First-principles data

[r2SCAN+SOC] TiVRu in I4mm, tetragonal: electronic DOS in a window of about ±0.4 eV centered on the Fermi energy = 0.497 states/eV per atom
[MS-PBEl] Mg2TiAu3(101) slab in P4/mmm, tetragonal, 12.0 Å thick film: electronic DOS in a window of about ±0.2 eV centered on the Fermi energy = 0.530 states/eV per atom, spin polarization near EF = 14.86 %, highest spin moment of any atom = 0.968 μ_B
[r2SCAN+D3(BJ)] In4Ga4SeTe7 in Pm, monoclinic: unit cell dimension a = 7.178 Å, b lattice parameter = 4.153 Å, c = 17.42 Å
[r2SCAN+SOC] La2Rh2In(100) slab in P4/mbm, tetragonal, 3.8 Å thick film (remark: doubtful): electron work function = 2.36 eV